MgRhZn (#139), (001) surface plane, film 13.6 angstroms in thickness by r²SCAN => electron work function 3.84 eV
ordered CdSiP₀.₅As₁.₅ (#5) by GW (G0W0 from r²SCAN) => calculated VBM–CBM gap 1.76 eV
BaSr3S4 (P63/mmc) by MACE-MPA-0 (machine-learned potential) => bulk elastic modulus 45 GPa
Zr3NbC2N2 (R-3m), W substituting for Nb, 1 in 4 by r²SCAN+SOC => DOS near EF (about ±0.4 eV) 0.298 states/eV per atom
Cs₂IrCl₄Br₂ (#139), (100) surface plane, film 7.4 angstroms in thickness by HSE06 (remark: doubtful: the cells may be in different spin or electronic states, so their differences needn't come from the stated change) => EA 5.69 eV
Fe₂CoPt₃Ni₂ (#47), neutral Pt vacancy (V(Pt)) (next to 4 Fe, 4 Ni and 4 Pt), 32-atom simulation cell, with respect to the elemental phases by PBEsol => formation energy 2.10 eV
CaFeC, (100) film, about 12 Å thick (on the ordered crystal's own axes), with Cd for the outermost Ca by r²SCAN => calculated VBM–CBM gap 0.00 eV
Sr₃Lu₄O₉ (#146), Ti incorporated on the Lu sublattice (Ti(Lu)) (site 3 of 4), 1/8 substitution by HSE06 => ΔE_sub 1.75 eV
V₂NbTa₂C₅ (#139), (110) surface plane, film 8.7 angstroms in thickness by r²SCAN => DOS near EF (about ±0.2 eV) 0.496 states/eV per atom
AuSn₄, (010) surface slab, thickness ≈ 12 Å, In substituted for the outermost Sn by HSE06 (remark: doubtful) => DOS near EF (about ±0.2 eV) 0.395 states/eV per atom
Pt₈In (#139), (100) surface plane, film 4.2 angstroms in thickness by HSE12s (remark: doubtful: it includes the strain energy of another functional's geometry) => surface formation energy 2.13 J/m²
BaCaCo5Ge4 (Cm) by PET-OMat-S (machine-learned potential) => vt (polycrystal) 2.160 km/s, Debye characteristic temperature from elastic data 272.8 K